Computed values

TaFe<sub>2</sub>B<sub>2</sub>(112) surface (I4/mmm); DFT (r2SCAN); surface energy γ 2.7 J/m^2
Ge<sub>3</sub>TeSe<sub>2</sub> (Cm); r2SCAN+D4; cell volume per atom 25 Å³/atom
Sr<sub>2</sub>(O<sub>2</sub>)F<sub>2</sub> (C2/m); a search for surface states (r2SCAN) (remark: may differ on a face or cut of like energy); calculated extension of empty surface states into the gap from the conduction band edge 0.15 eV; calculated extent of occupied surface states into the band gap 0.00 eV; calculated energy range of the band gap covered by surface states 0.15 eV
FeCd<sub>3</sub>In<sub>8</sub>Sn<sub>4</sub>As<sub>16</sub>(101) surface (I-4m2); r2SCAN+rVV10; surface energy γ 0.8 J/m^2